At the DFT (r2SCAN) level, ZnHf(SO4)3 (11-20) in R3c, rhombohedral (terminated by 4 O over S and S, from the bulk band edges) shows an ionisation energy of 9.86 eV.
According to hybrid DFT (HSE06), the (101) surface of scheelite-type BaMoO4 in I41/a (ending in Ba over O, from the bulk band edges) has an ionisation energy of 6.67 eV.
According to hybrid DFT (HSE06), the (110) surface of Cd3ZnTe4 in P-43m (ending in CdZnTe2 over Te, from the bulk band edges) has an ionisation energy of 5.76 eV.
According to r2SCAN+rVV10, Ba3TiS5 (110) in I4/mcm, tetragonal (terminated by Ba2S2 over Ba, from the bulk band edges) has an ionisation energy of 4.73 eV.
At the hybrid DFT (HSE06) level, orthorhombic dicalcium silicide (100) (terminated by Ca over Ca, from the bulk band edges) shows an ionisation energy of 2.44 eV.
According to hybrid DFT (HSE06), a (331)-oriented surface of cesium hexachlorogermanate (Cs2GeCl6) in Fm-3m, cubic (terminated by 2 Cl over CsCl, from the bulk band edges) has an ionisation energy of 7.89 eV.
At the hybrid DFT (HSE06) level, the (101) surface of Mg2HgSe3 in Cc (ending in Mg2HgSe3 over Mg2HgSe3, from the bulk band edges) shows an ionisation energy of 6.46 eV.
At the DFT (r2SCAN) level, Cu2Nb8O21 (110) in C2/m, monoclinic (terminated by O over O and Nb2O, from the bulk band edges) shows an ionisation energy of 5.25 eV.
According to hybrid DFT (HSE06), AgGaSeS (110) in Cc, monoclinic (terminated by Ag over Se, from the bulk band edges) has an ionisation energy of 6.06 eV.
At the r2SCAN+rVV10 level, CuCd2GaSe4 (110) in I-42m, tetragonal (terminated by Cd2Se2 over CuGaSe2, from the bulk band edges) shows an ionisation energy of 5.34 eV.
According to hybrid DFT (HSE06), Li6O(PO4)Br (211) in F-43m, cubic (terminated by Li2O2 over O2P (out of O2PBr) and Li, from the bulk band edges) has an ionisation energy of 7.20 eV.
At the hybrid DFT (HSE06) level, the (110) surface of BiIrS in P213 (ending in S over Ir, from the bulk band edges) shows an ionisation energy of 5.22 eV.
At the DFT (r2SCAN) level, olivine-type calcium thiosilicate (121) (terminated by S over 2 S, from the bulk band edges) shows an ionisation energy of 6.47 eV.
At the hybrid DFT (HSE06) level, a (210)-oriented surface of potassium hydride (KH) in Fm-3m, cubic (terminated by KH over KH, from the bulk band edges) shows an ionisation energy of 4.57 eV.
According to DFT (r2SCAN), the (112) surface of SrAgAsO4 in Cmcm (ending in O over O, from the bulk band edges) has an ionisation energy of 5.39 eV.
According to hybrid DFT (HSE06), Be2Si2As3P (11-1) in C2, monoclinic (terminated by BeAs over SiAs, from the bulk band edges) has an ionisation energy of 5.62 eV.